Simulation summary

PBE0-D3(BJ) run on the gas-phase reaction V(NCO)4 → V(NCO)3 + NCO finished: V-N distance to the leaving ligand in the reactant = 1.822 Å, total Wiberg-Mayer bond order to the leaving ligand = 0.89, relaxed force constant of the bond that breaks = 366 N/m, Bader charge on the leaving ligand in the reactant = -0.54 e, electronic dissociation energy to unrelaxed fragments = 365 kJ/mol
LDA run on hexagonal wurtzite Al0.67Sc0.33N with 4.17% anion-site P doping, zero pressure, one Al32Sc16P2N46 SQS (remark: the same calculation in r2SCAN+rVV10 missed its lab check) finished: optical permittivity perpendicular to c = 5.60, optical permittivity along c = 6.08
rev-vdW-DF2//r²SCAN+rVV10 run on non-crystalline Si3N4 with 4.3 surface NH2 and 4.3 surface NH per square nanometer, reaction N-H* + Ru(PhEt)(Et-chd) → N-Ru(Et-chd)(PhEt·H)* (Ru(PhEt)(Et-chd) = (1-ethyl-1,4-cyclohexadiene)(ethylbenzene)ruthenium) at a full inhibitor layer of acetylacetone (enol) (bound by Hacac + NH2* → C5H7O2* + NH3; 3.4 per nm²), less one molecule per cell,, cell footprint 1.16 nm² (remark: not checked against measurements; a higher saddle may lie on the way; its edge-sharing tetrahedra may be unusually reactive; one patch of a glass that a learned potential made; the slab has a lower form) finished: transition-state energy (relative to the separated reactants) = 2.11 eV, activation barrier (from the adsorbed state) = 2.83 eV, shift of the transition-state energy by the inhibitor (inhibited less uninhibited surface, each at its best site) = 1.05 eV
transition-state theory on HSE06-D3(BJ)//r²SCAN+rVV10 run on model SiOCH: methylated a-SiO2, 2.8 Si-CH3 nm⁻², 1.4 OH nm⁻², reaction O-H* + Ru(dmpd)2 → O-Ru(dmpd)* + Hdmpd (Ru(dmpd)2 = bis(2,4-dimethylpentadienyl)ruthenium) at a full inhibitor layer of (dimethylamino)trimethylsilane (bound by SiMe3(NMe2) + H* → SiC3H9* + C2H7N; 0.7 per nm²), lateral cell area 1.45 nm², under 10 Pa of gas (remark: not checked against measurements; one patch of a glass that a learned potential made; the slab may have a lower form; with estimated vibrations) finished: Arrhenius activation energy of the reaction from the adsorbed state (250 °C) = 1.69 eV, log10 of the rate constant of the reaction from the adsorbed state in s⁻¹ (250 °C) = -2.3, log10 of the reverse rate constant in s⁻¹ (250 °C) = 7.8, log10 of the reaction probability per collision (250 °C) = -15.1